Computed values

Crystal  Space group  Method  Result
Cs2SrEuBi2  No. 115  r2SCAN+rVV10 shifted to the HSE06 gap  refractive index at 589 nm (across c) 2.85; refractive index at 589 nm (along c) 2.73
Rb2PbRhCl8  P-1  r2SCAN+rVV10 shifted to the HSE06 gap  refractive index at 589 nm (at 8° from b) 1.21; refractive index at 589 nm (at 13° from a) 1.98; refractive index at 589 nm (at 26° from c) 2.10
C2H4Cl2Pt  No. 2  r2SCAN+rVV10 shifted to the HSE06 gap  refractive index at 589 nm (nearly perpendicular to the ab plane) 1.80; refractive index at 589 nm (at 8° from a) 2.05; refractive index at 589 nm (at 11° from b) 2.11
CsPdRhF6  No. 74  r2SCAN shifted to the HSE06 gap  refractive index at 589 nm (along a) 1.80; refractive index at 589 nm (along b) 1.79; refractive index at 589 nm (along c) 1.78